Compound	Symmetry	System	Method	Remark	Zero-field splitting D (spin-spin part only) [MHz]	Size of the zero-field splitting E (spin-spin part only) [MHz]
C	Fd-3m	Be on C's site next to a vacancy of C, charge -2, spin 1, about C3v symmetry	r2SCAN on HSE06 geometries	such values missed their lab check; not corrected for spin contamination	2813	0.00
4H-SiC	P63mc	Ga on Si's site next to Mg on Si's site, 4H polytype, charge 0, spin 3/2, on the hexagonal site of Si and the quasi-cubic site of Si, about Cs symmetry	HSE06	such values missed their lab check; not corrected for spin contamination; values under 150 MHz may be the supercell's	-268	1